## Si(100)-(2×1), with one H on each dimer atom, reaction Si-H* + Mo(NtBu)2(NMe2)2 → Si-Mo(NtBu)2(NMe2)* + HNMe2 (ligand exchange on a hydrogen-ended surface), 1.18 nm² cell
ωB97M-V//r2SCAN+rVV10 results
remark: not checked against measurements
adsorption energy before reaction (negative if bound): -0.90 eV
energy of the separated products relative to the separated reactants: -0.68 eV

## silanol-terminated SiO2(101) in the α-cristobalite structure, αOH = 4.9 OH/nm² (single silanols only), reaction O-AlMe(OiPr)* + H → O-AlMe* + iPrOH (ligand's removal by a hydrogen atom; following O-H* + AlMe2(OiPr) → O-AlMe(OiPr)* + CH4; the grafted Al is bonded to one O and one OH of the surface), 1.63 nm² surface cell
HSE06-D3(BJ)//r2SCAN+rVV10 results
remark: not checked against measurements
adsorption energy before reaction (negative if bound): -0.02 eV
energy of the separated products relative to the separated reactants: 0.99 eV
energy of reaction from isolated reactants to adsorbed products, before any product desorbs: 0.31 eV
desorption energy of the volatile product: 0.68 eV

## H-terminated Si(001)-(2×1), reaction GaCl3(g) + H* → GaCl2* + HCl(g) (exchange with a surface group; the two bonds swap partners) at a surface Ge atom next to Si, 2.36 nm² surface cell
HSE06-D3(BJ)//r2SCAN+rVV10 results
remark: not checked against measurements
adsorption energy before reaction (negative if bound): -0.84 eV
energy of the separated products relative to the separated reactants: -0.16 eV
energy of reaction from isolated reactants to adsorbed products, before any product desorbs: -0.56 eV
desorption energy of the volatile product: 0.39 eV

## uncovered amorphous HfO2 surface, etch step HBr(g) → Br (on 1 Hf) + H (on 1 O) (HBr splitting its H-Br bond, starting over Hf and O), 1.19 nm² surface cell
HSE06-D3(BJ)//r2SCAN+rVV10 results
remark: not checked against measurements; one patch of a glass that a learned potential made
adsorption energy before reaction (negative if bound): -0.51 eV
ΔE_rxn (separated reactants → product): -2.36 eV